Calculated properties

When Ag₇Al [Fmmm] (under +4.5% shear between [010] and [100]) is calculated with r2SCAN meta-GGA, the average nearest-neighbor distance is 2.819 Å, the shortest Al–neighbor distance in the first coordination shell is 2.811 Å and the largest Al–ligand distance in the first coordination shell is 2.926 Å.
When RuNiCo₄ [C2/m] (fixed RuIrCo₄ cell) is calculated with DFT (PBEsol), the average nearest-neighbor distance is 2.444 Å and the average Ni-site bond length (12 nearest neighbors) is 2.581 Å.
When BaLuAgS₃ [Cmcm] ((001)-plane biaxial strain: +1%, cell clamped out of plane) is calculated with r2SCAN meta-GGA, the average nearest-neighbor distance is 2.648 Å, the shortest Ag–neighbor distance in the first coordination shell is 2.485 Å and the largest Ag–ligand distance in the first coordination shell is 2.536 Å.
We ran r2SCAN meta-GGA on Ru₈Si [I4/mmm] (uniaxial strain ∥ [110]: +2.4%, transverse dimensions constant) and found that its average nearest-neighbor distance is 2.625 Å, its shortest Ru–neighbor distance in the first coordination shell is 2.614 Å and its largest Ru–ligand distance in the first coordination shell is 2.775 Å.
When La₂Pd₂O₇ [Fd3̄m] (fixed La₂Ni₂O₇ cell) is calculated with HSE06 hybrid DFT, the average nearest-neighbor distance is 2.033 Å and the average Pd-site bond length (6 nearest neighbors) is 1.971 Å.
We ran DFT (PBEsol) on Sr3Fe3Si2SbO14 [P321] (spins 120° order) and found that its average nearest-neighbor distance is 1.852 Å.
We ran DFT (PBEsol) on LaNiSi [I4₁md] (fixed SmNiSi cell) and found that its average nearest-neighbor distance is 2.528 Å and its average La-site bond length (12 nearest neighbors) is 3.064 Å.
We ran HSE06 hybrid DFT on LiLa2FeO6 [R-3] (-3% biaxial strain in the (11-20) plane, other dimensions held) (remark: not the ground state) and found that its average nearest-neighbor distance is 1.949 Å, its shortest Li–neighbor distance in the first coordination shell is 1.945 Å and its largest Li–ligand distance in the first coordination shell is 1.980 Å.
We ran DFT (PBEsol) on CoNiC₂ [Amm2] (fixed CoNiB₂ cell) and found that its average nearest-neighbor distance is 1.859 Å and its average C-site bond length (first coordination sphere) is 1.979 Å.
We ran HSE06 hybrid DFT on ZnO (zinc oxide) [R3m] ((101̄0)-plane biaxial strain: -3%, cell clamped out of plane) and found that its average nearest-neighbor distance is 1.943 Å, its shortest Zn–neighbor distance in the first coordination shell is 1.942 Å and its largest Zn–ligand distance in the first coordination shell is 1.952 Å.
When cubic palladium diselenide (under +1.8% shear between [110] and [001]) is calculated with r2SCAN meta-GGA, the average nearest-neighbor distance is 2.464 Å, the shortest Pd–neighbor distance in the first coordination shell is 2.604 Å and the largest Pd–ligand distance in the first coordination shell is 2.631 Å.
We ran r2SCAN meta-GGA on orthorhombic strontium molybdate(IV) (under +2.25% shear between [100] and [001]) and found that its average nearest-neighbor distance is 2.130 Å, its shortest O–neighbor distance in the first coordination shell is 1.967 Å and its largest O–ligand distance in the first coordination shell is 2.008 Å.
When Zr₂FeIr₂CoAl₂ [P4̄m2] (fixed Ti₂FeIr₂CoAl₂ cell) is calculated with DFT (PBEsol), the average nearest-neighbor distance is 2.570 Å and the average Zr-site bond length (8 nearest neighbors) is 2.570 Å.
When Rb₃SbF₆ [R3] ((0001)-plane biaxial strain: +2%, cell clamped out of plane) is calculated with HSE06 hybrid DFT, the average nearest-neighbor distance is 2.367 Å, the shortest F–neighbor distance in the first coordination shell is 2.056 Å and the largest F–ligand distance in the first coordination shell is 2.343 Å.
When TiRu2Ni [P4/mmm] (on the lattice of WRu2Ni) is calculated with r2SCAN meta-GGA, the average nearest-neighbor distance is 2.643 Å and the average Ti-site bond length (12 nearest neighbors) is 2.664 Å.
When perovskite strontium stannate [Pnma] (under +3.6% shear between [001] and [010]) is calculated with HSE06 hybrid DFT, the average nearest-neighbor distance is 2.144 Å, the shortest Sn–neighbor distance in the first coordination shell is 2.050 Å and the largest Sn–ligand distance in the first coordination shell is 2.065 Å.
We ran r2SCAN meta-GGA on Nb₂BiN₆ [C2/m] (fixed Nb₂BiO₆ cell) and found that its average nearest-neighbor distance is 2.033 Å and its average N-site bond length (first coordination sphere) is 2.056 Å.
We ran r2SCAN meta-GGA on In4GaAlN6 [P3] (+4.5% shear strain between [11-20] and [1-100]) and found that its average nearest-neighbor distance is 2.006 Å, its shortest Al–neighbor distance in the first coordination shell is 1.873 Å and its largest Al–ligand distance in the first coordination shell is 1.950 Å.
When thortveitite-type indium germanate (under +3% shear between [001] and [010]) is calculated with HSE06 hybrid DFT, the average nearest-neighbor distance is 1.809 Å, the shortest Ge–neighbor distance in the first coordination shell is 1.721 Å and the largest Ge–ligand distance in the first coordination shell is 1.757 Å.
When Ni3AuAl2 [P6/mmm] (on the lattice of Ni3AuIn2) is calculated with r2SCAN meta-GGA, the average nearest-neighbor distance is 2.594 Å and the average Al-site bond length (9 nearest neighbors) is 2.748 Å.
We ran HSE06 hybrid DFT on LiSb₃O₄Br₂ [Amm2] ((100)-plane biaxial strain: +2%, cell clamped out of plane) and found that its average nearest-neighbor distance is 2.352 Å, its shortest Br–neighbor distance in the first coordination shell is 3.225 Å and its largest Br–ligand distance in the first coordination shell is 4.523 Å.
When wolframite nickel tungstate (two-up, two-down spin sequence) is calculated with DFT (PBEsol), the average nearest-neighbor distance is 1.878 Å.
When ordered Ti₀.₇₅Hf₀.₂₅C [Cmmm] ((001)-plane biaxial strain: -3%, cell clamped out of plane) is calculated with r2SCAN meta-GGA, the average nearest-neighbor distance is 2.130 Å, the shortest C–neighbor distance in the first coordination shell is 2.098 Å and the largest C–ligand distance in the first coordination shell is 2.214 Å.
We ran HSE06 hybrid DFT on Hf₃GeO₈ [I4̄2m] (fixed Hf₃SiO₈ cell) and found that its average nearest-neighbor distance is 1.924 Å and its average Ge-site bond length (4 nearest neighbors) is 1.764 Å.